Calculated properties

We ran DFT-r2SCAN on an O vacancy with added H near the interface of SiO2 on Si0.75Ge0.25(001) strained to Si (1.8 Å from interface 1 on the amorphous SiO2 side) (remark: one site in one model; not checked against measurements) and found that its energy gained by binding H, relative to interstitial H 5.4 Å into a-SiO2, for EF at the Si0.75Ge0.25 valence-band edge is 1.35 eV.
When solid Cr(C6H9)(C5H5)(CO)2 (C6H9 has SMILES C1=CCCC[CH-]1) (molecular crystal, space group P21/c, 4 formula units per primitive cell) is calculated with r2SCAN+rVV10//rev-vdW-DF2 (remark: the same calculation in rev-vdW-DF2 missed its lab check on differences between like compounds), the static-lattice sublimation energy is 110.2 kJ mol⁻¹ and the molar sublimation enthalpy Δ_subH_m(298 K) is 104.9 kJ mol⁻¹.
We ran rev-vdW-DF2 on the band of the bend of OH bonded to Hf (one mode per cell) at the reacting site after the step O-H* + RuCp2 → O-Ru(C5H5)* + CpH on hydroxylated m-HfO2(-111) (2.3 terminal OH and 2.3 μ-OH per nm²) (supercell cross-section 1.3 nm²) (remark: not checked against measurements; the product may have lower forms) and found that its per-cell infrared absorption intensity for light polarized normal to the surface is 5.1 km/mol.
When an O atom (bonded to 1 In and 3 Zn; 3.18 Å from the defect) at an O vacancy with one H 2.5 Å away (charge -1; as H on metal; the missing O was bonded to 3 In; the metals nearest to the vacant site are In at 1.9 Å, In at 2.2 Å, In at 2.4 Å, In at 2.5 Å and Ga at 3.6 Å) in amorphous phase of In-Ga-Zn-O with 5:1:6 cation stoichiometry is calculated with DFT-r2SCAN (remark: not checked against measurements; a learned potential made the glass; it may ionize in a larger cell; metals trap two of the electrons, and in HSE06 such forms are almost never as stable as charge +1; includes a lasting rearrangement of the glass; without the cell's charged background, about 0.2 eV higher per unit of positive charge; with the core hole its sign may differ), the O 1s BE shift (initial state only) vs. mean O BE of the defect-free film is 0.14 eV and the initial-state ΔBE(O 1s) vs. the same atom without the defect is 0.17 eV.
We ran G0W0@ωB97X-D3(BJ)//ωB97X-D3(BJ) on gaseous SnCl3(SMe) (name: trichloro(methanethiolato)tin) (remark: not checked against measurements) and found that its EB of occupied level 2 (numbered from the HOMO, degenerate levels grouped) is 11.4 eV, its EB of occupied level 3 (numbered from the HOMO, degenerate levels grouped) is 12.1 eV, its EB of occupied level 4 (numbered from the HOMO, degenerate levels grouped) is 12.4 eV, its EB of occupied level 5 (numbered from the HOMO, degenerate levels grouped) is 12.8 eV, its EB of occupied level 6 (numbered from the HOMO, degenerate levels grouped) is 13.5 eV and its EB of occupied level 7 (numbered from the HOMO, degenerate levels grouped) is 13.8 eV.
We ran HSE06 ΔSCF on r2SCAN+rVV10 geometries on a C atom (in C8H23N2Si; bonded to 3 H and C; one of 4 alike) of reacted SiH2(NEt2)2 (turned into C8H23N2Si (with H from the slab, on Ga and O)) on a-InGaZnO4 functionalized with OH at 6.9 groups/nm² (0.43 nm⁻² coverage) (remark: not checked against measurements; one small patch, and a learned potential made the glass; the surface is metastable, as it has a lower form; other products may be lower) and found that its C 1s BE shift relative to C bonded to 3 H and C in isolated gas-phase BDEAS is -0.32 eV.
We ran PBEsol ΔSCF on HSE06 geometries on an O atom (bonded to 1 Ga at 1.97 Å, 1 Zn at 2.09 Å and 2 In at 2.11 to 2.45 Å; 1.2 Å from the defect's centre; 6.8 Å into the amorphous InGaZnO4 from the other interface) at an O vacancy (charge +2; 6.4 Å into the amorphous InGaZnO4 from the interface) in a stack of amorphous InGaZnO4 with an amorphous Al2O3 overlayer (remark: atoms' shifts narrowly missed their lab check; one small model of the interface; includes a wider rearrangement of the stack; atoms move off their sites; the defect has rebonded away from its first site) and found that its ΔBE(O 1s) vs. the interior mean of defect-free amorphous InGaZnO4 is 0.88 eV, its O 1s core-level shift in the initial-state approximation, relative to the average for atoms inside the amorphous InGaZnO4 in the absence of the defect is 1.03 eV and its final-state contribution to the O 1s core-level shift relative to the mean line inside defect-free amorphous InGaZnO4 is -0.15 eV.
When interstitial C near the interface of Si4O5N2 on Si(001) (0.7 Å into the Si from interface 2, bonded to 1 H + 3 Si at charge +2, bonded to 3 Si at charge -2) is calculated with HISS (remark: one site in one model; shallow levels aren't counted; the defect moves or rebonds away from this site), the equilibrium trap charge state with EF at Ev of Si is 2 e and the thermodynamically stable charge state for EF at the Si CBM is 0.00 e.
We ran DFT-PBEsol on the band of the bend of OH bonded to Si (the highest in wavenumber of 3 such; one mode per cell) at the reacting site after the step O-H* + O-MoOCl3* → (O)2MoOCl2* + HCl (earlier: MoOCl4 binds at O-H and loses Cl as HCl) on SiO2 (amorphous, surface OH: 4.1 nm⁻²) (supercell cross-section 1.5 nm²) (remark: not checked against measurements; one small patch, and a learned potential made the glass; another conformer than in r2SCAN+rVV10; the product may have lower forms) and found that its per-cell infrared absorption intensity for light polarized normal to the surface is 26 km/mol.
When B at the Σ13 symmetric tilt grain boundary of fcc Cu with boundary plane (320) and tilt axis [001] (solute swapped for a Cu atom 2.0 Å from the plane of the boundary, one per 0.69 nm² of boundary area) is calculated with DFT-r2SCAN (remark: this method missed its lab check; the solute relaxes over 1 Å off that site), the solute segregation energy, referenced to an interstitial site in bulk Cu (negative values favour segregation) is -0.77 eV.
We ran DFT-r2SCAN on a hydroxyl's H at an O vacancy holding two H (charge +2) in indium gallium oxide (amorphous, 1 In per 5 Ga) (remark: such values missed their lab check, which had only other elements; a learned potential made the glass; some sites include a lasting rearrangement of the glass) and found that its ²H quadrupole coupling e²qQ/h (C_Q), average magnitude over 9 sites is 0.217 MHz, its ²H quadrupole coupling e²qQ/h (C_Q), smallest magnitude among 9 sites is 0.166 MHz, its largest absolute ²H quadrupole coupling constant C_Q among 9 sites is 0.289 MHz and its spread (1 s.d.) in the absolute value of the nuclear quadrupole coupling constant C_Q of ²H among 9 sites is 0.040 MHz.
We ran rev-vdW-DF2//r2SCAN+rVV10 on the etch step (*Si)(*SiF)SiF2 + F2(g) → (*Si)SiF3 + *SiF2 (F2 breaking the Si-Si chain bond; once the site has reacted with 1 F2) on fluorine-terminated silicon (110) with one Si-F bond per top-layer atom (supercell cross-section 1.25 nm²) (remark: r2SCAN+rVV10 missed its lab check on barriers; a ligand bridges two atoms, which the equation doesn't show; a lower path may exist; for an etchant aimed at that atom, though a free one may go elsewhere; the molecule's second half may instead land elsewhere or escape) and found that its reverse barrier height is 6.58 eV.
When a C atom (bonded to H and 2 C, and to 2 W of the surface) of intact adsorbed ZrCp(NMe2)3 on bare W(110) slab (0.88 nm⁻² coverage) is calculated with r2SCAN ΔSCF on r2SCAN+rVV10 geometries (remark: not checked against measurements; partly dissociated, with a bond stretched by over 18%), the core-level C 1s binding-energy shift (relative to C bonded to H, 2 C and Zr in gaseous ZrCp(NMe2)3, after adding the adsorbate-free surface's work function) is -0.31 eV, the initial-state part of the C 1s shift (relative to C bonded to H, 2 C and Zr in gaseous ZrCp(NMe2)3, after adding the adsorbate-free surface's work function) is 2.34 eV and the final-state (screening) part of the C 1s shift (relative to C bonded to H, 2 C and Zr in gaseous ZrCp(NMe2)3, after adding the adsorbate-free surface's work function) is -2.65 eV.
We ran r2SCAN on r2SCAN+rVV10 geometries on a free-standing (001) slab of tetragonal (P42/nmc) Hf0.5Zr0.5O2 with 6 cation layers (Miller indices referred to a 3.6 × 3.6 × 5.2 Å cell, alternating Hf and Zr planes, 2 HF adsorbed per 26 Å² cell on each surface) (remark: not checked against measurements; the bare film is only metastable; it may have no barrier to the lower form; only metastable) and found that its adsorption energy per HF relative to the bare film (negative if favorable) is -1.659 eV.
We ran DFT-r2SCAN on Al at the Σ9 (114)[1-10] symmetric tilt grain boundary in fcc Rh (substituting for Rh, 3.26 solute atoms per nm²) and found that its d_min(Al-Rh) is 2.46 Å, its closest Al-Al approach is 2.69 Å, its q_Bader(Al solute) is 2.09 e and its increase in normal expansion over the pure, solute-free grain boundary is -0.03 Å.
When GaP (F-43m) with Be replacing 3.12% of the Ga atoms (7.7×10²⁰ cm⁻³) (neutral dopants in a periodic supercell, undoped r2SCAN lattice parameters, without SOC) is calculated with HSE06 on r2SCAN geometries (remark: this method missed its lab check), the computed doping-induced band gap change between the host-like band edges is -0.023 eV.